Calculations on a Ga atom (bonded to 5 O; 3.69 Å from the defect) at an O vacancy (charge 0; the missing O was bonded to 2 In and 1 Ga; nearest metals In at 1.6 Å, Ga at 1.6 Å, In at 2.3 Å, In at 3.2 Å and Ga at 3.5 Å) in amorphous In-Ga-O with In:Ga = 3:1 with r²SCAN (remark: such values missed their lab check; a learned potential made the glass) yield a ⁷¹Ga C_Q of 12.1 MHz and an asymmetry parameter of the nuclear quadrupole interaction of 0.87.